Within DFT (PBEsol), InScO3 in C2/m is found to have an electron effective mass of 0.41 electron masses.

Within PBE+D3(BJ), AlB3P4 in #187 is found to have an electron effective mass of 0.31 electron masses.

Within r2SCAN meta-GGA, ZrSiO4 in #51 is found to have an electron effective mass of 0.95 electron masses.

Within DFT (PBEsol), Ca2ZrSnO6 in Amm2 is found to have an electron effective mass of 0.41 electron masses.